DFT results

r2SCAN with HSE06 band edges gives a Mg atom occupying a Ga lattice site in AlGaZnO4 in Imma (remark: further charges may be stable) a no-phonon line energy for electron trapping by the defect in charge state 0 of 3.96 eV, a d_FC (electron capture, initial charge state 0) of 1.05 eV, a ⟨ħω⟩ (e⁻ capture, initial q = 0) of 67 meV, a lower limit of the Huang-Rhys parameter for electron capture at q = 0 of 15.7, a classical barrier for electron capture by multiphonon emission at a center of charge 0 of 2.03 eV and an E_em (radiative e⁻ capture, initial charge 0) of 2.91 eV.